Calculated properties

InGa2AlP4 (indium gallium aluminum phosphide) [#6], +1.5% equibiaxial strain in (010) | DFT (PBE) | largest Al–ligand distance in the first coordination shell: 2.463 Å | strain along the (010) plane normal: -0.799 %
ordered TaGa0.5Al0.5 [#47], -2.25% equibiaxial strain in (001) | DFT (PBEsol) | largest Al–ligand distance in the first coordination shell: 2.840 Å | strain along the (001) plane normal: 1.198 %
Al4TeSeP2 [#42], at 6 GPa | DFT (PBEsol) | largest Al–ligand distance in the first coordination shell: 2.625 Å | volumetric strain: -12.08 %
PbAl2S4 (lead aluminum sulfide) [#66], -2% equibiaxial strain in (001) | DFT (PBEsol) | largest Al–ligand distance in the first coordination shell: 2.282 Å | strain along the (001) plane normal: 1.588 %